Computed values

Crystal	Space group	Case	Functional	Result
ordered Sc0.25In0.25Ga0.5N	P2/m, monoclinic	+3% [001] uniaxial strain, lateral dimensions fixed	PET-MAD-S 1.6+D3(BJ) (machine-learned potential)	E(ε) − E(0) 12.08 meV/atom; stress along the uniaxial loading direction (positive for tension) 11.84 GPa
AlInO3	R3m, rhombohedral	under uniaxial strain of +1.5% in the [11-20] direction	PBEsol	E(ε) − E(0) 1.446 meV/atom; stress along the uniaxial loading direction (positive for tension) 2.934 GPa
tetragonal tungstic oxide	P4/nmm, tetragonal	+1.5% [001]/[110] shear strain	PET-OMat-S (machine-learned potential)	E(ε) − E(0) 0.935 meV/atom; shear stress 1.045 GPa
4H-zinc(II) sulfide	-	under uniaxial strain of -1% in the [0001] direction	LDA	E(ε) − E(0) 0.936 meV/atom; stress along the uniaxial loading direction (positive for tension) -1.365 GPa